{"compound": "pristine Cu(111) compared to a-SiO2 with a surface OH density of 4.1 per nm²", "system": "initial uptake of (cyclopentadienyl)tris(dimethylamido)hafnium after the inhibitor acetylacetone (enol) (100 Pa; a full layer wherever it stays), precursor gas at 10 Pa", "method": "transition-state theory on rev-vdW-DF2//r2SCAN+rVV10 (no better than guessing on published processes)", "remark": "this method missed its lab check on sticking probabilities; first steps on ideal surfaces, not a film's selectivity; one patch of a glass that a learned potential made; the slab has a lower form; this approach missed its lab check on selectivity; uptake on Cu(111) is rough", "log10(R_Cu(111)/R_SiO2) for uptake at 150 °C": -1.6, "log10(R_Cu(111)/R_SiO2) for uptake at 250 °C": -2.5, "log10(R_Cu(111)/R_SiO2) for uptake at 350 °C": -3.1}